{"formula": "GaAs", "sg": "F-43m", "case": "interstitial O at the As core of the Frank partial of vacancy type, Burgers vector 1/3⟨111⟩, line along ⟨110⟩, fault plane (111), lowest core structure found, one defect per 16.0 Å of line", "xc": "HSE06 on r2SCAN geometries", "remark": "the same calculation in r2SCAN missed its lab check in Si", "defect–dislocation binding energy for q = 0, positive for attraction [eV]": 1.31, "defect–dislocation binding energy for q = -2, positive for attraction [eV]": 1.57}